DFT results

| Formula | Space group | System | Theory | Result |
|---|---|---|---|---|
| ordered Cd0.8Zn0.2Se0.2Te0.8 | #119 | (100)-oriented surface, 4.5 Å thin film | HSE06 | ⟨d_NN⟩ 2.661 Å; slab thickness between the outermost nuclei 2.917 Å; shortest nearest-neighbor distance 2.570 Å |
| YAuCuSi2 | #119 | (100)-oriented surface, 8.1 Å thin film | r²SCAN | ⟨d_NN⟩ 2.510 Å; slab thickness between the outermost nuclei 6.372 Å; shortest nearest-neighbor distance 2.334 Å |
| Pb3S2Se | #71 | (100)-oriented surface, 8.4 Å thin film | r²SCAN | ⟨d_NN⟩ 2.748 Å; slab thickness between the outermost nuclei 6.538 Å; shortest nearest-neighbor distance 2.720 Å |
| RbVCl6 | #12 | (010)-oriented surface, 13.8 Å thin film | r²SCAN | ⟨d_NN⟩ 2.402 Å; slab thickness between the outermost nuclei 13.89 Å; shortest nearest-neighbor distance 2.231 Å |
| ordered Cd0.6Zn0.4S | - | (100) slab, approx. thickness: 8 Å, orientation: {110} (parent cubic basis), substitution: Te for outermost S | PBEsol | ⟨d_NN⟩ 2.420 Å; thickness t measured between outermost atomic centres 7.454 Å; nearest-neighbour separation between a substitutional atom and the host film 2.531 Å |
| ZrMnGe | #139 | (100)-oriented surface, 11.3 Å thin film | r²SCAN | ⟨d_NN⟩ 2.685 Å; slab thickness between the outermost nuclei 9.943 Å; shortest nearest-neighbor distance 2.607 Å |
| Pu | #70 | (100)-oriented surface, 9.6 Å thin film | r²SCAN | ⟨d_NN⟩ 2.373 Å; slab thickness between the outermost nuclei 8.772 Å; shortest nearest-neighbor distance 2.362 Å |
| Zr3C | #166 | (11-20)-oriented surface, 4.9 Å thin film | r²SCAN | ⟨d_NN⟩ 2.386 Å; slab thickness between the outermost nuclei 3.145 Å; shortest nearest-neighbor distance 2.137 Å |
| TiMo | Pmmn | (010) surface, 4.7 Å film | r²SCAN | ⟨d_NN⟩ 2.564 Å; slab thickness between the outermost nuclei 3.003 Å; shortest nearest-neighbor distance 2.463 Å |
| Mg5Rh6Te | Cmmm | (010) surface, 19.7 Å film | r²SCAN | ⟨d_NN⟩ 2.644 Å; slab thickness between the outermost nuclei 18.09 Å; shortest nearest-neighbor distance 2.566 Å |
| V7Rh | #139 | (100)-oriented surface, 8.4 Å thin film | r²SCAN | ⟨d_NN⟩ 2.485 Å; slab thickness between the outermost nuclei 6.298 Å; shortest nearest-neighbor distance 2.424 Å |
| ordered CdS0.4Se0.6 | #5 | (100)-oriented surface, 18.9 Å thin film | HSE06 | ⟨d_NN⟩ 2.524 Å; slab thickness between the outermost nuclei 18.65 Å; shortest nearest-neighbor distance 2.334 Å |